{"compound": "Pt(111) without adsorbates", "system": "one impact of a neutral 6.8 eV Xe atom, incident at 45° from the normal, on a line that passes 1.40 Å from Pt at the top and 1.12 Å from Pt at the top, slab at 0 K, depths below the host's highest atom, negative above it", "method": "r²SCAN molecular dynamics", "remark": "one trajectory, not a mean", "ΔE_pot(t = 400.8 fs) [eV]": 0.84}
{"compound": "Si(111), with one H on each top Si atom, then modified (H replaced by Cl: 0.9 per nm²)", "system": "recoil ejection of SiCl from the surface, kick along the outward normal to the group SiCl as a whole, which has 3 Si-Si bonds to the surface and whose Si lies 2.09 Å below the highest atom, 1.15 nm² cell at 0 K, one trajectory after a recoil of 9.622 eV", "method": "r²SCAN molecular dynamics", "ΔE_pot(t = 9.68 fs) [eV]": 0.90, "ΔE_pot(t = 20.16 fs) [eV]": 2.75, "ΔE_pot(t = 33.89 fs) [eV]": 4.81, "ΔE_pot(t = 49.26 fs) [eV]": 6.12, "ΔE_pot(t = 69.06 fs) [eV]": 7.26, "ΔE_pot(t = 93.26 fs) [eV]": 8.01}
{"compound": "W(100) without adsorbates", "system": "one impact of a neutral 8 eV He atom, incident along the normal, on a line that passes 0.90 Å from W at the top and 1.31 Å from W 1.5 Å below the top, slab at 0 K, depths below the host's highest atom, negative above it", "method": "r²SCAN molecular dynamics", "remark": "one trajectory, not a mean", "ΔE_pot(t = 19.8 fs) [eV]": 2.65, "ΔE_pot(t = 23.9 fs) [eV]": 1.61, "ΔE_pot(t = 31.1 fs) [eV]": 0.56, "ΔE_pot(t = 38.1 fs) [eV]": 0.36, "ΔE_pot(t = 44.9 fs) [eV]": 0.20, "ΔE_pot(t = 51.8 fs) [eV]": 0.17}
{"compound": "rearranged form of amorphous SiO2 with F", "system": "one impact of a neutral 5 eV H atom, incident along the normal, on a line that passes 0.56 Å from F 1.4 Å below the top and 0.92 Å from Si 2.3 Å below the top, slab at 0 K, depths below the host's highest atom, negative above it", "method": "r²SCAN molecular dynamics", "remark": "one trajectory, not a mean; a learned potential made the glass", "ΔE_pot(t = 0.3 fs) [eV]": -0.02, "ΔE_pot(t = 2.3 fs) [eV]": 0.03, "ΔE_pot(t = 4.4 fs) [eV]": 0.46, "ΔE_pot(t = 6.7 fs) [eV]": 2.32, "ΔE_pot(t = 8.6 fs) [eV]": 3.70, "ΔE_pot(t = 10.3 fs) [eV]": 2.60}